Compound, Symmetry, Case, Theory, Remark, Result
Au3Ag3Al2(10-10) slab, "P-62m, #189", 12.5 Å slab, r²SCAN, doubtful: it includes the strain energy of another functional's geometry, surface energy 1.11 J/m2
Hf4O, "C2/c, #15", "W dopant on a Hf site (14-fold site), substitution level 1/24", BEEF-vdW, -, substitution energy 1.98 eV
In4Ga3Sb7, R3, "neutral Sb vacancy (site 1 of 3), 28-atom cell", r²SCAN, -, mean outward shift of the defect site's first shell of neighbours -0.262 Å; largest shift of a host atom 1.016 Å
ZrNb3N4(11-20) slab, "P-6m2, #187", 6.0 Å slab, HSE, -, calculated band gap 0.00 eV
Mg3Y3PdCu2(10-10) slab, "P-62m, #189", 6.4 Å slab, r²SCAN, -, surface energy 1.24 J/m2
Ta2WO6, "C2/m, #12", -, r²SCAN+D3(BJ)-ATM, -, calculated band gap 0.00 eV
Ba4AsSe2Cl, "P2/m, #10", "Te dopant on an As site, substitution level 1/4", HSE, -, calculated widest gap near the Fermi level 1.123 eV; calculated gap between filled and empty levels 0.000 eV
Ti4Ru(11-20) slab, "R-3m, #166", 6.6 Å slab, vdW-DF-cx, doubtful: it includes the strain energy of another functional's geometry, surface energy 2.40 J/m2
Sr2Au2Sb, "P4/mbm, #127", -, r²SCAN+SOC, -, energy of formation -0.84 eV/atom
ordered Zr0.75Ti0.25S2, -, "neutral vacant S site (next to 1 Ti and 2 Zr) in a sheet, 36-site supercell, all Δμ = 0 relative to the elemental phases", MACE-MPA-0 (machine-learned potential), -, defect formation energy 1.59 eV
L12 Pt3Sn, Pm-3m, "(311) surface, 3.6 Å film", PET-MAD-S 1.6 (machine-learned potential), -, surface energy 1.58 J/m2
Y5RhPd4, "P4/mmm, #123", -, MS-B86bl, -, density of states within about 0.2 eV of the Fermi level 0.569 states/eV per atom